{"compound": "orthorhombic Zr8MnGa2", "space_group": "No. 71", "method": "r²SCAN", "density of electronic states at εF [per eV per atom]": 0.69}
{"compound": "monoclinic Rh4PdPt3", "space_group": "No. 12", "method": "r²SCAN", "density of electronic states at εF [per eV per atom]": 1.66}
{"compound": "tetragonal ordered ScGa0.5Al0.5", "space_group": "No. 123", "method": "r²SCAN", "density of electronic states at εF [per eV per atom]": 0.39}
{"compound": "orthorhombic Ca4CuGa3", "space_group": "No. 25", "method": "r²SCAN", "density of electronic states at εF [per eV per atom]": 0.56}
{"compound": "Y3Ir2In4", "space_group": "P-6", "method": "r²SCAN", "density of electronic states at εF [per eV per atom]": 0.57}
{"compound": "trigonal La3PS2", "space_group": "No. 164", "method": "r2SCAN+rVV10", "density of electronic states at εF [per eV per atom]": 0.40}
{"compound": "Mg2HfZr", "space_group": "P4mm", "method": "r²SCAN", "density of electronic states at εF [per eV per atom]": 0.51}
{"compound": "rhombohedral Ta2AlC", "space_group": "No. 160", "method": "r²SCAN", "density of electronic states at εF [per eV per atom]": 0.31}
{"compound": "orthorhombic LaMgCo", "space_group": "No. 63", "method": "r²SCAN", "density of electronic states at εF [per eV per atom]": 0.43}
{"compound": "La10Ge3Sb3", "space_group": "P-62m", "method": "r²SCAN", "density of electronic states at εF [per eV per atom]": 0.71}
{"compound": "rhombohedral Au4AlP10", "space_group": "No. 160", "method": "r²SCAN", "density of electronic states at εF [per eV per atom]": 0.27}
{"compound": "tetragonal Rh2NiSn", "space_group": "No. 139", "method": "r²SCAN", "density of electronic states at εF [per eV per atom]": 0.66}
{"compound": "tetragonal TiTaFe2Ir2Al2", "space_group": "No. 115", "method": "r²SCAN", "density of electronic states at εF [per eV per atom]": 0.25}
{"compound": "orthorhombic BaPdPt", "space_group": "No. 74", "method": "r²SCAN", "density of electronic states at εF [per eV per atom]": 0.24}
{"compound": "hexagonal Mg14CuBi", "space_group": "No. 187", "method": "r²SCAN", "density of electronic states at εF [per eV per atom]": 0.39}
{"compound": "Co7Pt6", "space_group": "R-3m", "method": "r²SCAN", "density of electronic states at εF [per eV per atom]": 0.74}
{"compound": "tetragonal Ta2SiH", "space_group": "No. 140", "method": "r²SCAN", "density of electronic states at εF [per eV per atom]": 0.40}
{"compound": "orthorhombic SrAu10Ga2", "space_group": "No. 69", "method": "r²SCAN", "density of electronic states at εF [per eV per atom]": 0.26}
{"compound": "Y2Pt9Sn", "space_group": "P4/mmm", "method": "r²SCAN", "density of electronic states at εF [per eV per atom]": 0.56}
{"compound": "trigonal ordered Zr0.75Ti0.25Zn2", "space_group": "No. 156", "method": "r²SCAN", "density of electronic states at εF [per eV per atom]": 0.47}
{"compound": "tetragonal Pt7CuBi2Sb2", "space_group": "No. 139", "method": "r²SCAN", "density of electronic states at εF [per eV per atom]": 0.59}
{"compound": "orthorhombic Y2Au5Si3", "space_group": "No. 36", "method": "r²SCAN", "density of electronic states at εF [per eV per atom]": 0.23}
{"compound": "tetragonal La2TiPt3Ge4", "space_group": "No. 115", "method": "r²SCAN", "density of electronic states at εF [per eV per atom]": 0.43}
{"compound": "tetragonal CrMn2Ni", "space_group": "No. 123", "method": "r²SCAN", "density of electronic states at εF [per eV per atom]": 0.49}